Computed values

| Formula | Case | Theory | Remark | Result |
|---|---|---|---|---|
| O vacancy near the interface between monoclinic HfO₂(001) and amorphous SiO₂, HfO₂ on top | 2.6 Å into the monoclinic HfO2 from interface 2, at a site bonded to 4 Hf, Fermi level at the VBM of monoclinic HfO2, against O2 molecules | HSE06 | one site in one model; not checked against measurements | formation energy (charge +2) -1.47 eV; formation energy (charge +1) 2.37 eV; formation energy (charge 0) 6.39 eV |
| NH₂⁻ + Ir(NH₂) fragmentation channel of gas-phase Ir(NH₂)₂⁻ | - | ωB97M-V//ωB97X-D3(BJ) | not checked against measurements | dissociation energy at 0 K 4.00 eV |
| gas-phase dissociative ionization e⁻ + MoEtCl3 → MoCl3 + C2H5⁺ + 2 e⁻ | - | PBE0-D3(BJ)//ωB97X-D3(BJ) | not checked against measurements | thermochemical threshold energy at 0 K 10.33 eV |
| rutile titania | platinum at an interstitial site (Ptᵢ) | r2SCAN | - | Bader charge of the Pt atom (defect charge +4) 1.51 e; Bader charge of the Pt atom (defect charge +2) 0.86 e |
| BO_ads → B_ads + O_ads on NiSi(111), Ni/Si-terminated | - | optB88-vdW//rev-vdW-DF2 | not checked against measurements | reaction energy (each species adsorbed separately) 0.00 eV |
| HCl-induced splitting of AlF₂(H₂O)-OAl(OH)₂(H₂O) (Al₂O₃ model cluster) at its Al–O bond under aqueous conditions | extra explicit H2O: 3, etchant: 1 mol/L, preassociated, pathway: metal binds incoming ligand first | ωB97M-V/SMD//B3LYP-D4 | this method missed its lab check; includes the metal's uptake of water; the metal may hold too few waters; forms with a further bridge, which can be much lower, were left out | electronic energy of the reactant complex relative to the separated reactants -110.6 kJ/mol; electronic energy of the first transition state relative to the separated reactants (Al-Cl forms) -79.7 kJ/mol; electronic energy of the intermediate relative to the separated reactants (with the bond whole and a new group other than water on the metal) -102.5 kJ/mol; electronic energy of the second transition state relative to the separated reactants (Al-O breaks) -70.1 kJ/mol; electronic energy of the product complex relative to the separated reactants -79.3 kJ/mol |
| wurtzite GaN(0001) thin-film capacitor with its top and bottom W(110) electrodes shorted together | 8 cation planes thick, bcc W strained to fit the film, single domain, planes counted from the interface that the polarization points away from | r²SCAN+rVV10 | not checked against measurements; an interface reacted | mean cation Bader charge in cation plane 7 1.61 e; mean cation Bader charge in cation plane 8 1.14 e |
| TiCl₃ adsorbed on the (131) surface of C54-phase TiSi₂ with mixed Si/Ti termination (lattice parameters a < b < c) | - | detailed balance with unit sticking on RPBE//rev-vdW-DF2 | the same calculation in rev-vdW-DF2 missed its lab check on binding energies | log10 of the desorption rate constant in s⁻¹ (200 °C) -14.9; log10 of the desorption rate constant in s⁻¹ (300 °C) -9.2; log10 of the desorption rate constant in s⁻¹ (400 °C) -5.3 |